Simulation summary

Q: What does ωB97M-V/SMD//B3LYP-D4 with no outer waters give for [Ce(C2H3O2)3(H2O)4]⁰(aq) (distorted tricapped trigonal prismatic, doublet, ligand bound by 5 carboxyl O; ligand, in any protonation state: acetate)?
A: The energy of the highest occupied molecular orbital is -8.500 eV, the lowest unoccupied MO energy (orbital may be spatially diffuse) is 0.438 eV, the continuum solvation energy is -185.1 kJ/mol and the molecular dipole moment is 7.92 D.

Q: What does a collision-limit estimate on r2SCAN-D4//PBE0-D3(BJ) give for the gas-phase reaction [Y(NHMe)3]2 → 2 Y(NHMe)3 (remark: not checked against measurements)?
A: The maximum possible log10 k∞ at 300 °C, k∞ in s⁻¹ is -2.5 and the maximum possible log10 k∞ at 400 °C, k∞ in s⁻¹ is 0.8.

Task: estimate the result of a collision-limit estimate on ωB97M(2)//PBE0-D3(BJ) for the gas-phase reaction Y(OMe)3 → Y(OMe)2 + OMe (remark: not checked against measurements).
Answer: maximum possible log10 k∞ at 200 °C, k∞ in s⁻¹ -31.6, maximum possible log10 k∞ at 300 °C, k∞ in s⁻¹ -22.8 and maximum possible log10 k∞ at 400 °C, k∞ in s⁻¹ -16.7

Q: What does rev-vdW-DF2 + harmonic transition-state theory give for H diffusion into the Al-terminated NiAl(100) surface (1.5 H atoms/nm², from its most stable site up to 2.15 Å deep to that 2.15 to 4.3 Å deep, no tunneling) (remark: not checked against measurements)?
A: The rate constant at 200 °C expressed as log₁₀(k/s⁻¹) is 8.7, the rate constant at 300 °C expressed as log₁₀(k/s⁻¹) is 9.5 and the rate constant at 400 °C expressed as log₁₀(k/s⁻¹) is 10.1.

Task: estimate the r2SCAN+rVV10 result for a single Nb adatom at a close-packed step of Al(100) (remark: this method missed its lab check on metal adatoms; functionals disagree on its spin; one such structure, met by chance).
Answer: E_ads (free-atom reference) after it has entered or rearranged the surface -6.498 eV

Task: estimate the harmonic transition-state theory on optB88-vdW//rev-vdW-DF2 result for the reaction Rh(EtCp)(chd)* → Rh(cyclo[CH2CHCHCHCHCH])(EtCp)* + H* on Rh(111) precovered with 7.6 CO per nm² (1.57 nm² cell, chd: 1,3-cyclohexadiene) (remark: the same calculation in rev-vdW-DF2 missed its lab check on clean surfaces' barriers; may be too fast, as any rise to the separated fragments isn't counted).
Answer: decadic logarithm of the forward rate coefficient in s⁻¹ at 200 °C 6.8, decadic logarithm of the forward rate coefficient in s⁻¹ at 300 °C 7.9 and decadic logarithm of the forward rate coefficient in s⁻¹ at 400 °C 8.7

Q: What does r2SCAN+rVV10 give for Ru(EtCp)2 adsorbed on bare GaAs(110) (coverage 0.74 per nm², intact)?
A: The minimum nonbonded H(ads)···Ga(surf) distance is 2.35 Å, the largest Ru-C bond length change, adsorbed minus free molecule is 0.013 Å, the largest C-H bond length change, adsorbed minus free molecule is 0.013 Å and the largest change in d(C–C) from the free to the adsorbed molecule is 0.011 Å.

Task: estimate the BEEF-vdW on rev-vdW-DF2 geometries result for an ordered monolayer of the phosphonic acid C11H23O3P (R-PO(OH)2 → RPO3H* + ½ H2, R = undec-10-enyl) on pristine Ir(111) (5.24 molecules per nm², 1 per cell) (remark: not checked against measurements).
Answer: bare-surface work function Φ_0 5.72 eV

Task: estimate the r2SCAN on r2SCAN+rVV10 geometries result for a C atom (bonded to 2 H, C and Si) of intact adsorbed Si(nPr)Cl3 on hydroxylated m-ZrO2(-111) at a bridging OH coverage of 4.5 nm⁻² (coverage 0.75 per nm²) (remark: partly dissociated, with a bond stretched by over 18%; at best metastable, as a reacted form is lower; a bond of the surface opens).
Answer: C Bader charge (ground state) -0.59 e, Bader charge of C with the core hole (hole charge included) -1.35 e and adsorbate's uptake of Bader electrons in response to core ionisation (overstates the charge transfer) 0.16

Q: What does r2SCAN on r2SCAN+rVV10 geometries give for an O atom (bonded to 2 Si of the surface) of adsorbed atomic O on OH/H-terminated Si0.5Ge0.5(100) (OH on Si and H on Ge of each dimer, alternating sides along the row) (coverage 0.82 per nm²) (remark: one random arrangement of the alloy; a bond of the surface opens)?
A: The O Bader charge (ground state) is -1.65 e, the Bader charge of O with the core hole (hole charge included) is -0.97 e and the adsorbate's uptake of Bader electrons in response to core ionisation (overstates the charge transfer) is 0.33.

Q: What does r2SCAN on HSE06 geometries give for Ag incorporated on the Ga sublattice in GaN (gallium mononitride) (charge -1, spin 1/2, about C3v symmetry, nucleus: Ag with 4 N at 2.14 to 2.20 Å, part of the defect, 2.14 Å from the atom with the most spin)?
A: The ∫(ρ↑ − ρ↓) dV over the atom's Voronoi cell is 0.302 electrons.

Task: estimate the HSE06-D3(BJ)//r2SCAN+rVV10 result for the reaction Ba* + 2 F* + 2 Si(CH3)3(OCH3)(g) → Ba vacancy + Ba(OCH3)2(g) + 2 SiF(CH3)3(g) at a top Ba atom (originally bonded to 7 F) on BaF2(111) (1.48 nm² cell) (remark: r2SCAN+rVV10 missed its lab check on which materials etch).
Answer: overall reaction energy per atom removed 6.30 eV